Simulation summary

Compound	Space group	Functional	Remark	Result
CaCu4In2Sn	R-3m	PET-OMat-S (machine-learned potential)	-	elastic stiffness coefficient c44 3.80 GPa; Poisson's ratio (Hill) 0.408; longitudinal acoustic velocity (polycrystalline average) 3.170 km s⁻¹; aggregate shear-wave velocity V_S 1.250 km s⁻¹; Debye temperature (elastic) 155.9 K
MnSnCl₆	P312, no. 149	MACE-MPA-0 (machine-learned potential)	not the ground state	elastic stiffness coefficient c44 13.95 GPa; Poisson's ratio (Hill) 0.279; longitudinal acoustic velocity (polycrystalline average) 3.959 km s⁻¹; aggregate shear-wave velocity V_S 2.191 km s⁻¹; Debye temperature (elastic) 249.1 K
Ag₂FeSe₂O₆	R-3m, no. 166	PBEsol	not the ground state	elastic stiffness coefficient c44 -7.54 GPa; largest local spin magnetic moment μ_spin 3.493 μ_B
Fe7Ge	I4/mmm	PET-OMat-S (machine-learned potential)	-	elastic stiffness coefficient c44 111.8 GPa; Poisson's ratio (Hill) 0.279; longitudinal acoustic velocity (polycrystalline average) 5.277 km s⁻¹; aggregate shear-wave velocity V_S 2.921 km s⁻¹; Debye temperature (elastic) 427.3 K